Computed values

Calculations on Sr2Ca(AsO4)2 in R-3m with r2SCAN meta-GGA yield a volume per atom of 13.5 Å3/atom.